DFT results

* cubic niobium gallium carbide Nb$_{3}$Ga$_{2}$C in No. 213: GGA-PBEsol (remark: without LO-TO splitting) highest optical phonon frequency at Γ 707 cm⁻¹